Simulation summary

r2SCAN molecular dynamics run on HfO2(-111) (monoclinic), bare then modified, O ⟶ 2 Cl at 0.8 nm⁻², recoil ejection of HfCl from the surface, kick along the outward normal to the group HfCl as a whole with ligands that it shared with its neighbours, which has 5 Hf-O, 1 Hf-Cl and 1 Cl-Hf bonds to the surface and whose Hf lies 1.77 Å below the highest atom, 1.31 nm² cell at 0 K, one trajectory after a recoil of 19.6 eV, the departing fragment being the kicked atoms with any ligands that hung on them, less any that have broken away (remark: may be off, as the trajectory didn't conserve energy well) finished: force pulling the departing fragment back (at 150.36 fs) = -7.70 eV/Å, force pulling the departing fragment back (at 199.95 fs) = -0.80 eV/Å, force pulling the departing fragment back (at 243.04 fs) = 1.29 eV/Å, force pulling the departing fragment back (at 290.26 fs) = 3.32 eV/Å, force pulling the departing fragment back (at 348.41 fs) = -10.23 eV/Å
r2SCAN molecular dynamics run on amorphous SiO2 grafted with 4.1 Si-CH3 per nm², recoil ejection of Si(CH3)2 from the surface, kick along the outward normal to the group Si(CH3)2 as a whole, which has 2 Si-O bonds to the surface and whose Si lies 2.64 Å below the highest atom, 1.45 nm² cell at 0 K, one trajectory after a recoil of 15.83 eV, the departing fragment being the kicked atoms with any ligands that hung on them, less any that have broken away (remark: a learned potential made the glass) finished: force pulling the departing fragment back (at 72.18 fs) = 0.72 eV/Å, force pulling the departing fragment back (at 89.35 fs) = 4.14 eV/Å, force pulling the departing fragment back (at 116.35 fs) = -0.18 eV/Å, force pulling the departing fragment back (at 150.71 fs) = 1.20 eV/Å, force pulling the departing fragment back (at 189.79 fs) = -0.21 eV/Å, force pulling the departing fragment back (at 233.27 fs) = 0.44 eV/Å